According to LDA on rescaled PBEsol geometries, the surface step with line direction [011] on the (100) plane of cubic cobalt metal (space group Fm-3m, cubic) (unreconstructed, one layer high, from the vicinal (5 -1 1) surface with terraces 6.1 Å wide) (remark: such dipoles came out smaller than the few measured ones) has a step dipole moment per period (positive if it lowers the work function) of 0.080 D.